According to GGA-PBEsol, Fe6Co2MnNi in P4mm (P4mm order with 14% unlike pairs) has a volume of 11 Å³/atom.
According to HSE, CoLa2MgC in P4/mmm (external pressure of 8 GPa) has a density of states within about 0.2 eV of the Fermi level of 0.485 states/eV per atom.
At the r²SCAN level, Al5Ag6Ti in Cmmm shows a density of states within about 0.4 eV of the Fermi level of 0.407 states/eV per atom.
According to PET-OMat-S (machine-learned potential), Ni5Pt2Co in I4/mmm has a formation energy of 0.0 eV/atom.
According to PET-OMat-S (machine-learned potential), AlCo5 in P-62m has a lowest optical phonon at the zone centre (negative if imaginary) of 140.9 cm⁻¹.
According to r²SCAN, SnCdZn2Co2 in Amm2 has a density of 7.928 g/cm³, a mean distance to the nearest neighbour of 2.507 Å, a lattice constant a of 4.181 Å, a lattice constant b of 5.473 Å, a lattice constant c of 8.782 Å and a mean distance from the Cd site to its 6 nearest neighbours of 2.638 Å.
According to r²SCAN, Sr6N2BiP in Fm-3m has a density of 4.830 g/cm³, a mean distance to the nearest neighbour of 2.787 Å, a lattice constant a of 10.30 Å and a mean distance from the P site to its 12 nearest neighbours of 3.640 Å.
At the PBEsol+SOC level, plutonium hexaboride in P4/mmm shows a density of states within about 0.4 eV of the Fermi level of 0.653 states/eV per atom, a largest spin moment on one atom of 4.765 μB and a largest orbital moment on one atom, in size of 2.337 μB.
According to PET-OMat-S+D3(BJ) (machine-learned potential), Tl2TeS4 in C2/m (remark: without LO-TO splitting) has a highest zone-center phonon of 299 cm-1.
According to r2SCAN+D3(BJ), SbPTe in P4/nmm has a density of 6.202 g/cm³, a mean distance to the nearest neighbour of 2.898 Å, a lattice constant a of 3.759 Å, a lattice constant c of 10.62 Å and a mean distance from the Te site to its 4 nearest neighbours of 3.047 Å.
According to MS-PBEl, Ir3Al in I4/mcm (at 15 GPa) has a density of states within about 0.2 eV of the Fermi level of 0.689 states/eV per atom.
According to PBEsol+D3(BJ), 2H delafossite silver aluminate (+2.25% [0001]/[11-20] shear strain) (remark: doubtful) has a hole mass (harmonic mean over directions) of 2.910 m_e.
According to optPBE-vdW, In2Al4As3P3 in P3m1 has a hole mass (harmonic mean over directions) of 0.258 m_e.
According to r²SCAN, TiFe2In in P4/mmm (spins 90° spiral) (remark: doubtful) has a volume of 15 Å³/atom.
At the N12 level, ZnHg5S3Se3 in P3m1 shows a formation energy of -0.2 eV/atom.
According to GGA-PBEsol, Al9NiRu2Ti4 in P4mm (uniaxially strained by +3% along [001]) has a density of states within about 0.4 eV of the Fermi level of 0.693 states/eV per atom, an energy relative to the unstrained cell of 4.322 meV/atom and a uniaxial stress, positive in tension of 3.520 GPa.